DFT results

With r2SCAN+rVV10, we obtain for Cd₃PI₂Cl (space group Pm) a ΔE(VB1–VB2) of 0.06 eV.

With r2SCAN+rVV10, we obtain for YBi3Te6 (space group P21/m) an yttrium 4d occupation number per atom of 1.9, a bismuth 6s occupation number per atom of 2.0, a DOS-weighted average of E − E_VBM over occupied Bi 6s states of -11.05 eV, a bismuth 6p occupation number per atom of 2.6, a tellurium 5s occupation number per atom of 1.8 and a DOS-weighted average of E − E_VBM over occupied Te 5s states of -10.91 eV.